First-principles data

Task: estimate the r²SCAN result for gallium sesquioxide (Ga<sub>2</sub>O<sub>3</sub>) (C2/m) (β-Ga2O3 structure type with b < c < a and β = 104°, under (001) biaxial tension, equal in-plane strains, zero out-of-plane normal stress).
Answer: distance between the Ga-O neighbours that the load stretches most (at 0% biaxial strain) 2.016 Å, distance between the Ga-O neighbours that the load stretches most (at 0.8% biaxial strain) 2.022 Å, distance between the Ga-O neighbours that the load stretches most (at 2% biaxial strain) 2.035 Å and distance between the Ga-O neighbours that the load stretches most (at 4% biaxial strain) 2.062 Å